First-principles data

NaLiW2O4 [C2/m]; PET-OMat-S (machine-learned potential) (remark: without LO-TO splitting); maximum zone-center phonon frequency (no LO-TO splitting) 586 1/cm
Na$_{2}$H$_{8}$AsPO$_{10}$ [Pm, monoclinic], at p = 6 GPa; DFT-r2SCAN; length of lattice vector a 4.965 Å; unit-cell parameter b 6.839 Å; c lattice constant 5.630 Å; ρ$_{calc}$ 2.780 g/cm3; mean nearest-neighbour (NN) spacing 1.262 Å; smallest first-neighbour distance of oxygen 0.979 Å
Sc$_{2}$SnTe$_{4}$ [R$\bar{3}$m, rhombohedral]; rev-vdW-DF2; calculated band-gap energy 0.42 eV
ordered Zr$_{0.5}$Ti$_{0.5}$Se$_{2}$ [P2$_{1}$/m, monoclinic]; DFT-PBEsol; heat of formation -1.15 eV/atom
Sb, 2D form; PBEsol+D3(BJ); vacuum work function 3.87 eV
WMoN2 [Amm2]; DFT-PBE; average volume per atom 10.3 Å3/atom
ordered In$_{0.75}$Ga$_{0.25}$Te$_{0.5}$S$_{0.5}$ [P3m1, trigonal]; optB88-vdW; average volume per atom 30.8 Å3/atom
Hf$_{2}$Ba$_{2}$O$_{5}$S [I4/mmm, tetragonal], -1.5% uniaxial strain parallel to [110]; SevenNet-0 (machine-learned potential); strain energy 2.608 meV/atom; σ (uniaxial, tension positive) -3.453 GPa
Co$_{5}$IrW$_{2}$ [Amm2, orthorhombic], with the lattice vectors of Ta$_{2}$IrCo$_{5}$; DFT-r2SCAN; net magnetic moment μ 0.44 Bohr magnetons per atom
fluorite-type SrCl2 [Fm-3m], started as Pbcn; MS2; heat of formation -2.65 eV/atom [experiment: formation enthalpy -828.4 kJ/mol (298 K)]
Co3PtSi4 [R3]; GFN1-xTB (tight binding); lowest ω$_{opt}$(Γ) (< 0 if imaginary) 92.65 1/cm
TaNbMo2 [P2/m], +1.2% uniaxial strain along [100]; LDA (VWN); near-Fermi-level density of states (DOS, window half-width ≈ 0.2 eV) 0.639 states/eV per atom; mean magnitude of the group velocity on the Fermi surface 6.267 10⁵ m/s